First-principles data

r²SCAN run on YRuZn2 (Pnma, No. 62) finished: n(Y 4d) per atom summed over filled states = 2.3, Y 4d-band center vs. EF (occupied states) = -2.44 eV, n(Ru 4d) per atom summed over filled states = 7.9, Ru 4d-band center vs. EF (occupied states) = -1.92 eV, n(Zn 3d) per atom summed over filled states = 9.9, Zn 3d-band center vs. EF (occupied states) = -7.24 eV
r²SCAN run on Ca2P2O7·2H2O (P-1) finished: n(H 1s) per atom summed over filled states = 0.4, band center ε_1s − E_VBM of occupied H states = -6.60 eV, n(P 3p) per atom summed over filled states = 1.1, band center ε_3p − E_VBM of occupied P states = -4.82 eV, n(O 2p) per atom summed over filled states = 5.1, band center ε_2p − E_VBM of occupied O states = -2.70 eV
r²SCAN run on BaAu2InGe (P4/nmm, No. 129) finished: n(Ba 5p) per atom summed over filled states = 6.0, Ba 5p-band center vs. EF (occupied states) = -13.48 eV, n(Au 5d) per atom summed over filled states = 9.6, Au 5d-band center vs. EF (occupied states) = -4.77 eV, n(In 5s) per atom summed over filled states = 1.3, In 5s-band center vs. EF (occupied states) = -5.37 eV
r²SCAN run on LaAu2Ga2Sn (P-3m1, No. 164) finished: n(Sn 5p) per atom summed over filled states = 2.6, Sn 5p-band center vs. EF (occupied states) = -3.62 eV
r²SCAN run on SrMg6Zn3 (P21/m) finished: n(Zn 3d) per atom summed over filled states = 10, Zn 3d-band center vs. EF (occupied states) = -7.48 eV
r²SCAN run on CaRh6SbAs3 (P-6m2, No. 187) finished: n(Rh 4d) per atom summed over filled states = 8.4, Rh 4d-band center vs. EF (occupied states) = -2.81 eV, n(Sb 5s) per atom summed over filled states = 1.5, Sb 5s-band center vs. EF (occupied states) = -10.98 eV, n(Sb 5p) per atom summed over filled states = 3.1, Sb 5p-band center vs. EF (occupied states) = -5.21 eV
r²SCAN run on BaSiH6 (R-3m, No. 166) finished: n(Ba 5p) per atom summed over filled states = 6.0, band center ε_5p − E_VBM of occupied Ba states = -12.00 eV, n(Si 3p) per atom summed over filled states = 2.7, band center ε_3p − E_VBM of occupied Si states = -3.86 eV, n(H 1s) per atom summed over filled states = 1.3, band center ε_1s − E_VBM of occupied H states = -2.57 eV
r2SCAN+rVV10 run on Li2OsBr6 (P-31m, No. 162) finished: n(Os 5d) per atom summed over filled states = 6.3, band center ε_5d − E_VBM of occupied Os states = -3.24 eV, n(Br 4p) per atom summed over filled states = 5.4, band center ε_4p − E_VBM of occupied Br states = -2.84 eV